Relaxed structures from a DFT study of an O vacancy near the interface of Al2SiO5 on GaN(0001)

They can include metastable forms and reference structures, such as a clean host or a free molecule. Learned potentials proposed many of the starting structures, and made any amorphous part.

A periodic cell (Al30Ga75H4N75O75Si15), relaxed in HSE06:
274
Lattice="11.4785 0 0 -0.4415 11.47 0 0.5053 -0.5656 23.5528" pbc="T T T"
N 3.593 0.922 0.044
N 0.48 1.656 0.047
N 4.946 6.302 0.007
N 10.303 7.826 0.018
N 0.995 10.119 0.031
N 2.714 3.945 0.108
N 8.077 5.552 0.068
N 7.223 8.607 0.059
N 9.38 10.863 0.065
Ga 8.47 0.725 0.502
Ga 5.385 1.509 0.509
Ga 7.582 3.732 0.546
Ga 10.705 3.009 0.629
Ga 4.512 4.517 0.598
Ga 1.451 5.3 0.618
Ga 9.886 6.004 0.59
Ga 6.697 6.82 0.626
Ga 3.661 7.563 0.618
Ga 0.607 8.302 0.611
Ga 5.859 9.855 0.585
Ga 2.806 10.564 0.606
Ga 2.246 2.184 0.701
Ga 8.954 9.061 0.691
Ga -0.33 11.371 0.702
N 8.478 0.687 2.481
N 5.401 1.45 2.489
N 7.606 3.74 2.515
N 5.854 9.888 2.542
N 2.297 2.191 2.623
N 10.701 2.98 2.581
N 4.519 4.503 2.565
N 1.441 5.297 2.578
N 9.833 6.037 2.556
N 6.729 6.808 2.583
N 3.632 7.573 2.577
N 0.572 8.325 2.562
N 8.956 9.094 2.616
N 2.761 10.619 2.563
N -0.34 11.375 2.622
Ga 6.724 0.195 3.176
Ga 3.648 0.927 3.204
Ga 0.531 1.697 3.246
Ga 8.922 2.47 3.167
Ga 5.843 3.232 3.168
Ga 2.756 3.998 3.197
Ga 11.153 4.768 3.201
Ga 8.058 5.525 3.177
Ga 4.96 6.288 3.19
Ga 1.886 7.063 3.235
Ga 10.285 7.813 3.214
Ga 7.168 8.593 3.199
Ga 4.088 9.355 3.2
Ga 1.004 10.107 3.226
Ga 9.357 10.89 3.213
N 6.726 0.186 5.136
N 8.931 2.465 5.126
N 5.84 3.232 5.126
N 8.055 5.526 5.137
N 4.954 6.292 5.143
N 3.636 0.932 5.161
N 0.542 1.694 5.192
N 2.749 3.99 5.156
N 11.15 4.761 5.151
N 1.874 7.065 5.18
N 10.275 7.83 5.166
N 7.164 8.596 5.153
N 4.078 9.357 5.156
N 0.992 10.12 5.177
N 9.37 10.89 5.162
Ga 11.578 -0.091 5.824
Ga 8.491 0.692 5.789
Ga 5.397 1.458 5.781
Ga 2.314 2.211 5.81
Ga 10.693 2.98 5.782
Ga 7.605 3.739 5.763
Ga 4.516 4.51 5.774
Ga 1.436 5.273 5.792
Ga 9.825 6.038 5.769
Ga 6.718 6.802 5.767
Ga 3.648 7.57 5.798
Ga 0.559 8.343 5.824
Ga 8.932 9.099 5.789
Ga 5.839 9.87 5.791
Ga 2.756 10.621 5.823
N 8.499 0.691 7.739
N 5.383 1.464 7.729
N 10.699 2.98 7.733
N 7.603 3.735 7.717
N 4.505 4.513 7.726
N 1.438 5.277 7.741
N 9.834 6.041 7.714
N 6.708 6.801 7.718
N 3.646 7.566 7.744
N 8.933 9.096 7.744
N 5.829 9.872 7.744
N 11.569 -0.094 7.791
N 2.306 2.206 7.78
N 0.569 8.36 7.777
N 2.747 10.617 7.787
Ga 6.719 0.199 8.344
Ga 8.055 5.536 8.303
Ga 3.641 0.925 8.41
Ga 0.524 1.699 8.389
Ga 8.938 2.477 8.37
Ga 5.824 3.251 8.361
Ga 2.753 4.007 8.391
Ga 11.154 4.762 8.353
Ga 4.946 6.283 8.398
Ga 1.889 7.06 8.389
Ga 10.276 7.826 8.36
Ga 7.157 8.584 8.359
Ga 4.071 9.331 8.426
Ga 9.35 10.871 8.419
Ga 0.99 10.139 8.472
N 8.074 5.55 10.229
N 6.71 0.231 10.267
N 8.949 2.496 10.331
N 5.814 3.269 10.308
N 11.166 4.757 10.305
N 1.892 7.057 10.323
N 10.308 7.815 10.298
N 7.142 8.572 10.299
N 3.637 0.917 10.382
N 0.502 1.696 10.355
N 2.738 4.007 10.36
N 4.938 6.26 10.357
N 4.069 9.301 10.379
N 9.306 10.864 10.398
N 0.974 10.172 10.489
Ga 9.83 6.042 10.848
Ga 5.402 1.471 10.937
Ga 2.285 2.207 10.886
Ga 7.598 3.797 10.85
Ga 6.718 6.78 10.881
Ga 5.843 9.888 10.897
Ga 11.481 -0.058 11.044
Ga 8.436 0.722 10.959
Ga 10.7 3.01 10.975
Ga 4.497 4.509 11.043
Ga 1.429 5.303 10.96
Ga 0.58 8.324 10.95
Ga 8.91 9.023 10.995
Ga 3.636 7.523 11.108
Ga 2.813 10.593 11.113
H 9.027 8.669 12.482
O 5.988 10.352 12.609
O 2.224 2.097 12.748
O 7.569 3.837 12.698
O 9.791 5.679 12.694
O 6.844 6.412 12.668
O 8.332 1.097 12.829
O 5.445 1.832 12.795
O 0.951 8.18 12.767
O 11.072 0.387 12.896
O 11.101 3.166 12.883
O 4.147 4.167 12.916
O 1.173 5.46 12.861
O 3.551 7.074 12.884
O 3.274 10.43 12.886
Al 7.099 2.276 13.415
Al 0.606 1.782 13.514
Al 11.13 4.839 13.493
Al 8.192 5.439 13.498
Al 3.856 2.247 13.606
Al 2.137 6.667 13.785
Al 9.488 0.197 13.88
O 8.127 10.104 13.998
Si 6.441 10.086 14.092
Si 0.538 8.819 14.195
Al 6.348 7.046 14.267
Si 4.263 4.773 14.444
Si 2.855 10.797 14.38
O 10.481 8.889 14.476
O 1.318 10.204 14.455
O 3.449 0.894 14.635
O 8.12 7.04 14.61
O 5.944 8.652 14.612
O 5.547 5.609 14.829
Al 8.819 8.643 14.84
O 8.772 4.49 14.864
O 7.078 2.428 15.086
O 4.07 3.263 15.137
O 2.942 5.528 15.103
O 1.142 7.539 15.091
O 6.462 -0.283 15.163
O 0.77 1.703 15.188
O 11.2 5.25 15.276
O 9.698 0.765 15.459
O 3.538 10.286 15.844
Si 9.768 4.757 16.028
O 8.598 9.253 16.404
Al 0.108 6.752 16.458
Al 5.59 -0.354 16.644
Al 1.059 0.796 16.562
Si 6.643 2.456 16.582
O 5.28 1.536 16.841
Al 3.591 2.426 16.757
O 10.105 3.356 16.827
O 1.784 3.513 16.938
O 0.784 10.555 16.897
Al 9.47 1.376 17.006
Al 2.778 5.063 16.965
O 9.697 6.101 16.968
O 6.572 3.903 17.236
O 2.676 0.981 17.297
O 11.156 8.146 17.417
Al 2.646 10.633 17.399
O 7.752 1.627 17.524
O 1.472 6.192 17.467
Al 0.239 3.218 17.657
O 3.905 6.651 17.682
O 3.989 3.91 17.762
O 6.712 6.741 17.806
Si 8.134 9.706 17.824
O 6.524 10.144 17.771
O 11.304 1.375 17.856
Si 0.39 9.412 17.998
O 9.351 -0.274 18.224
O 4.2 10.812 18.212
Al 8.446 6.718 18.259
O 2.014 9.039 18.252
Si 5.308 6.919 18.549
Al 2.44 7.312 18.509
Al 5.538 4.117 18.614
O 8.439 8.443 18.799
O 11.33 4.063 19.113
Al 10.734 0.16 19.238
Al 5.437 10.09 19.22
O 11.223 10.203 19.208
O 8.857 5.291 19.293
O 4.979 8.328 19.303
Al 7.534 1.764 19.386
O 9.175 2.524 19.419
O 5.292 5.617 19.596
O 6.197 2.859 19.655
Si 9.798 4.065 19.661
O 7.083 0.118 19.976
O 2.344 6.87 20.138
O 10.697 0.885 20.899
O 5.315 10.091 21.09
O 1.753 -0.407 21.304
O 7.669 2.015 21.345
O 1.442 2.571 21.305
O 10.153 3.747 21.276
O 11.528 5.946 21.293
O 9.332 7.393 21.309
O 7.972 9.849 21.337
O 4.614 2.572 21.43
O 2.372 4.742 21.391
O 6.228 7.512 21.413
O 0.269 8.587 21.411
O 2.949 9.005 21.387
Al 9.449 2.12 21.539
Si 6.23 2.953 21.521
O 6.613 4.514 21.528
Si 2.908 6.314 21.542
Si 6.733 10.843 21.485
Al 0.486 4.275 21.57
Al 5.535 5.879 21.56
Al 4.631 8.517 21.588
Al 0.857 0.984 21.738
Al 7.856 8.147 21.722
Al 3.063 3.188 21.814
Si 10.845 7.278 21.793
Si 1.52 9.55 21.811
H 4.049 0.366 22.579
H 8.539 5 22.603
H 9.89 10.228 22.6
N 7.18 -0.323 23.262
N 9.476 1.927 23.436
N 6.32 2.702 23.43
N 2.414 6.52 23.373
N 11.718 4.183 23.511
N 4.635 8.755 23.524

A periodic cell (Al30Ga75H4N75O75Si15), relaxed in HSE06:
274
Lattice="11.4785 0 0 -0.4415 11.47 0 0.5053 -0.5656 23.5528" pbc="T T T"
N 0.494 1.721 0.016
N 10.32 7.839 0.014
N 7.24 8.612 0.041
N 1.002 10.154 -0.002
N 3.594 0.936 0.059
N 2.716 3.973 0.112
N 8.068 5.562 0.078
N 9.39 10.885 0.053
Ga 8.458 0.721 0.5
Ga 5.389 1.496 0.523
Ga 7.578 3.741 0.56
Ga 4.525 4.537 0.607
Ga 1.437 5.308 0.611
Ga 9.858 6.041 0.626
Ga 6.688 6.839 0.609
Ga 3.674 7.563 0.601
Ga 0.627 8.328 0.583
Ga 5.864 9.851 0.574
Ga 2.813 10.579 0.596
Ga 2.263 2.214 0.697
Ga 10.68 3.005 0.654
Ga 8.963 9.082 0.677
Ga -0.319 11.414 0.662
N 8.477 0.694 2.478
N 5.405 1.45 2.501
N 7.609 3.748 2.525
N 0.579 8.338 2.54
N 5.859 9.889 2.537
N 2.299 2.204 2.621
N 10.695 2.985 2.591
N 4.521 4.511 2.571
N 1.431 5.305 2.567
N 9.828 6.052 2.573
N 6.728 6.817 2.575
N 3.631 7.573 2.566
N 8.962 9.105 2.605
N 2.762 10.628 2.558
N -0.335 11.396 2.592
Ga 6.725 0.192 3.179
Ga 3.648 0.933 3.202
Ga 0.536 1.705 3.245
Ga 8.916 2.472 3.177
Ga 5.842 3.235 3.171
Ga 2.755 4.01 3.195
Ga 11.149 4.777 3.205
Ga 8.049 5.536 3.183
Ga 4.961 6.297 3.19
Ga 1.885 7.072 3.225
Ga 10.292 7.832 3.21
Ga 7.174 8.599 3.193
Ga 4.089 9.358 3.186
Ga 1.005 10.121 3.21
Ga 9.366 10.902 3.2
N 6.728 0.188 5.137
N 8.93 2.469 5.131
N 5.84 3.237 5.13
N 8.053 5.532 5.141
N 4.955 6.298 5.143
N 7.168 8.6 5.149
N 4.078 9.361 5.147
N 3.636 0.938 5.16
N 0.543 1.7 5.19
N 2.748 3.998 5.154
N 11.15 4.766 5.152
N 1.873 7.07 5.172
N 10.278 7.838 5.161
N 0.991 10.127 5.165
N 9.374 10.896 5.151
Ga 11.58 -0.086 5.82
Ga 8.493 0.693 5.788
Ga 5.398 1.46 5.78
Ga 2.316 2.217 5.809
Ga 10.693 2.984 5.782
Ga 7.604 3.743 5.766
Ga 4.516 4.516 5.774
Ga 1.436 5.28 5.792
Ga 9.825 6.046 5.767
Ga 6.718 6.809 5.769
Ga 3.647 7.576 5.794
Ga 0.561 8.35 5.819
Ga 8.935 9.106 5.784
Ga 5.839 9.871 5.787
Ga 2.756 10.625 5.815
N 8.501 0.692 7.738
N 5.384 1.466 7.728
N 10.7 2.982 7.732
N 7.604 3.738 7.72
N 4.505 4.516 7.726
N 1.438 5.28 7.739
N 9.835 6.044 7.712
N 6.708 6.803 7.719
N 3.646 7.568 7.741
N 8.934 9.099 7.74
N 5.829 9.872 7.741
N 11.571 -0.092 7.787
N 2.307 2.209 7.779
N 0.57 8.363 7.773
N 2.747 10.619 7.781
Ga 6.719 0.2 8.341
Ga 8.055 5.539 8.304
Ga 3.641 0.926 8.408
Ga 0.525 1.701 8.388
Ga 8.939 2.478 8.369
Ga 5.824 3.253 8.361
Ga 2.754 4.009 8.391
Ga 11.154 4.765 8.352
Ga 4.946 6.286 8.399
Ga 1.89 7.063 8.387
Ga 10.278 7.829 8.357
Ga 7.159 8.585 8.357
Ga 4.071 9.332 8.424
Ga 9.352 10.873 8.417
Ga 0.991 10.141 8.47
N 8.074 5.55 10.23
N 6.711 0.23 10.265
N 8.951 2.495 10.33
N 5.813 3.269 10.308
N 11.167 4.756 10.303
N 1.892 7.057 10.321
N 10.309 7.815 10.296
N 7.143 8.571 10.298
N 3.637 0.916 10.38
N 0.503 1.695 10.353
N 2.738 4.006 10.361
N 4.938 6.26 10.36
N 4.068 9.3 10.378
N 9.308 10.864 10.395
N 0.976 10.172 10.486
Ga 7.598 3.796 10.848
Ga 9.832 6.041 10.847
Ga 5.402 1.47 10.934
Ga 2.286 2.205 10.887
Ga 6.718 6.779 10.886
Ga 0.581 8.324 10.95
Ga 5.844 9.886 10.893
Ga 11.483 -0.06 11.043
Ga 8.438 0.72 10.956
Ga 10.701 3.008 10.974
Ga 4.496 4.508 11.046
Ga 1.43 5.303 10.959
Ga 8.911 9.023 10.993
Ga 3.635 7.522 11.111
Ga 2.814 10.592 11.114
H 9.031 8.674 12.48
O 5.99 10.341 12.607
O 2.227 2.085 12.749
O 7.571 3.831 12.695
O 9.793 5.674 12.692
O 6.845 6.408 12.673
O 8.336 1.089 12.827
O 5.447 1.824 12.793
O 0.951 8.182 12.765
O 11.074 0.379 12.896
O 11.104 3.158 12.883
O 4.145 4.158 12.918
O 1.172 5.455 12.859
O 3.547 7.068 12.885
O 3.271 10.429 12.889
Al 7.102 2.268 13.409
Al 0.609 1.773 13.517
Al 11.131 4.831 13.491
Al 8.194 5.433 13.496
Al 3.857 2.235 13.607
Al 2.138 6.653 13.791
Al 9.491 0.186 13.879
O 8.126 10.094 14.003
Si 6.441 10.075 14.09
Si 0.54 8.812 14.196
Al 6.352 7.035 14.28
Si 4.259 4.762 14.449
Si 2.857 10.788 14.387
O 10.482 8.886 14.471
O 1.321 10.194 14.468
O 3.453 0.886 14.644
O 8.126 7.035 14.613
O 5.944 8.642 14.614
O 5.543 5.599 14.831
Al 8.824 8.637 14.845
O 8.771 4.482 14.861
O 7.087 2.416 15.08
O 4.07 3.25 15.139
O 2.935 5.51 15.106
O 1.139 7.528 15.09
O 6.459 -0.292 15.157
O 0.779 1.691 15.19
O 11.202 5.236 15.273
O 9.704 0.751 15.46
O 3.54 10.271 15.849
Si 9.77 4.749 16.024
O 8.624 9.249 16.413
Al 0.107 6.747 16.462
Al 5.602 -0.381 16.648
Al 1.073 0.801 16.575
Si 6.651 2.432 16.575
O 5.289 1.513 16.833
Al 3.62 2.397 16.754
O 10.089 3.355 16.842
O 0.798 10.555 16.922
Al 9.466 1.338 17.012
O 1.752 3.516 16.976
Al 2.77 5.045 16.98
O 9.703 6.099 16.958
O 6.585 3.873 17.241
O 2.689 0.973 17.308
O 11.151 8.146 17.415
Al 2.656 10.615 17.41
O 7.746 1.584 17.515
O 1.457 6.179 17.479
Al 11.689 3.225 17.689
O 3.887 6.596 17.679
O 6.712 6.771 17.67
O 3.99 3.877 17.761
Si 8.136 9.698 17.827
O 6.529 10.137 17.754
O 11.303 1.373 17.866
Si 0.397 9.399 18.01
O 9.363 -0.282 18.242
Al 8.416 6.721 18.204
O 4.208 10.795 18.215
O 2.015 9.007 18.268
Si 5.334 6.9 18.474
Al 2.442 7.275 18.54
Al 5.542 4.078 18.615
O 8.418 8.429 18.803
Al 10.761 0.165 19.246
O 11.245 4.033 19.159
O 8.778 5.283 19.247
O 4.985 8.297 19.218
Al 5.439 10.044 19.217
O 11.228 10.194 19.221
Al 7.479 1.698 19.372
O 9.101 2.502 19.433
O 5.401 5.619 19.528
Si 9.69 4.049 19.631
O 6.145 2.788 19.652
O 7.064 0.049 19.96
O 2.288 6.735 20.152
O 10.765 1.002 20.871
O 5.361 9.981 21.086
O 1.719 -0.313 21.293
O 1.504 2.873 21.34
O 9.987 3.779 21.286
O 11.615 5.919 21.342
O 9.385 7.354 21.293
O 2.947 9.121 21.309
O 8.016 9.832 21.346
O 7.632 1.911 21.355
O 3.638 4.943 21.402
O 6.292 7.422 21.38
O 0.302 8.594 21.397
Al 9.395 2.096 21.535
O 4.639 2.33 21.503
O 6.597 4.413 21.518
Al 5.527 5.785 21.499
Si 6.74 10.787 21.481
Si 6.213 2.854 21.553
Si 3.057 6.509 21.552
Al 4.611 8.425 21.602
Al 0.925 1.151 21.71
Al 11.699 4.235 21.655
Al 7.884 8.105 21.686
Al 3.244 3.3 21.818
Si 10.894 7.277 21.792
Si 1.523 9.626 21.772
H 4.074 0.415 22.594
H 8.539 5 22.613
H 9.883 10.247 22.589
N 7.177 -0.343 23.258
N 2.408 6.5 23.332
N 9.465 1.927 23.431
N 6.327 2.69 23.462
N 11.666 4.191 23.545
N 5.459 5.739 23.536
N 4.633 8.764 23.54
